{"formula": "Cs₂Se₃ (110) grown on triclinic HfZrO₄ (110) [baddeleyite (110)]", "xc": "r2SCAN+rVV10 with HSE06 band edges", "valence band offset ΔEv (positive if lower in HfZrO₄) [eV]": 2.07, "conduction band offset ΔEc (positive if lower in HfZrO₄) [eV]": -1.66}
{"formula": "P63/mmc Ta4AlC3(0001) on P21/c La2Si2O7(011)", "xc": "r2SCAN+rVV10 with HSE06 band edges", "remark": "this method failed a lab check: a barrier's change between two metals on one substrate", "n-SBH [eV]": 2.18, "p-SBH [eV]": 4.77}
{"formula": "Na₂PtO₂ (011)/Si (110), fit 2", "xc": "r2SCAN+rVV10", "interface separation energy [J m⁻²]": 1.10, "shortest distance across the interface [Å]": 1.77, "interface dipole potential [eV]": -3.51}
{"formula": "LiZnP (110) grown on Cu₂ZnGeSe₄ (001)", "xc": "r2SCAN+rVV10 with HSE06 band edges", "valence band offset ΔEv (positive if lower in Cu₂ZnGeSe₄) [eV]": 0.322, "conduction band offset ΔEc (positive if lower in Cu₂ZnGeSe₄) [eV]": 1.38}
{"formula": "SrTiO3/CaSnO3 on SrTiO3(001)", "xc": "a dielectric-dependent hybrid with spin–orbit coupling", "remark": "this method failed a lab check: barrier for electrons", "conduction band offset ΔEc (positive if lower in SrTiO₃) [eV]": 0.633}
{"formula": "Ba₂SnO₄ (001) grown on SrN₆ (011)", "xc": "r2SCAN+rVV10 with HSE06 band edges", "valence band offset ΔEv (positive if lower in SrN₆) [eV]": 1.59, "conduction band offset ΔEc (positive if lower in SrN₆) [eV]": 1.10}
{"formula": "Nb (111)/BaCu₂S₂ (001)", "xc": "r2SCAN+rVV10", "shortest distance across the interface [Å]": 2.46, "interface dipole potential [eV]": -1.36}
{"formula": "Bi/InAlP₂ (110)", "xc": "r2SCAN with HSE06 band edges", "remark": "this method failed a lab check: a barrier's change between two contacts on one III–V crystal; this method failed a lab check: a barrier's change between two nitrides or other such compounds on Si or Ge", "n-SBH [eV]": 1.21, "p-SBH [eV]": 1.03}
{"formula": "interface between a-Y₀.₈Sm₀.₂O₁.₅ and GaN", "xc": "dielectric-dependent PBE0", "remark": "a learned potential made the glass; 4f levels left out", "theoretical forbidden gap width of the dielectric [eV]": 5.47}
{"formula": "Al (111)/PrMg₂ (111)", "xc": "r2SCAN+rVV10", "interface separation energy [J m⁻²]": 2.02, "shortest distance across the interface [Å]": 2.81, "contact potential difference [eV]": 0.883}
{"formula": "CaO (100) grown on AgI (100)", "xc": "r2SCAN+rVV10 with HSE06 band edges", "valence band offset ΔEv (positive if lower in AgI) [eV]": -0.204, "conduction band offset ΔEc (positive if lower in AgI) [eV]": 2.83}
{"formula": "monoclinic MoO₂ (101̄) contact on MgPdF₆ (011̄2)", "xc": "r2SCAN+rVV10 with HSE06 band edges", "remark": "this method failed a lab check: a barrier's change between two metals on one substrate", "n-SBH [eV]": 1.22, "p-SBH [eV]": 3.02}
{"formula": "CaSO₄ (100)/Ge₂As₂Te₅ (0001)", "xc": "r2SCAN+rVV10", "interface separation energy [J m⁻²]": 0.248, "shortest distance across the interface [Å]": 3.26, "interface dipole potential [eV]": 0.0581}
{"formula": "ZnGeAs₂ (100) grown on tetragonal BaTiO₃ (100), fit 2", "xc": "r2SCAN+rVV10 with HSE06 band edges", "valence band offset ΔEv (positive if lower in BaTiO₃) [eV]": 2.75, "conduction band offset ΔEc (positive if lower in BaTiO₃) [eV]": 0.491}
{"formula": "Fm-3m NiO(100) on P63/mmc CuAlO2(10-10)", "xc": "r2SCAN+rVV10 with HSE06 band edges", "valence band offset ΔEv (positive if lower in CuAlO₂) [eV]": 0.565, "conduction band offset ΔEc (positive if lower in CuAlO₂) [eV]": 1.69}
{"formula": "P-43m Cu3NbSe4(110) on F-43m BAs(110)", "xc": "r2SCAN+rVV10 with HSE06 band edges", "valence band offset ΔEv (positive if lower in BAs) [eV]": -0.640, "conduction band offset ΔEc (positive if lower in BAs) [eV]": -0.246}